At the RPBE level, Pd at the Σ13 (510) symmetric tilt grain boundary about [001] in bcc Mo (Γ = 1/0.76 atoms/nm²) (remark: the same calculation in r2SCAN missed its lab check) shows a segregation energy from a substitutional site in bulk Mo (negative if bound) (most stable site) of -0.97 eV.

At the r2SCAN level, interfacial Ge at coincident Mo(001)/TiN(001) (solute occupying the most compressed Mo site, one per 0.79 nm², surface cells matched 8:9, rotated by 45°, TiN strained -0.7% and -0.7%) (remark: not checked against measurements; an idealized interface, with no sites tried inside the TiN) shows a segregation energy from a substitutional site in bulk Mo (negative if bound) of -0.09 eV.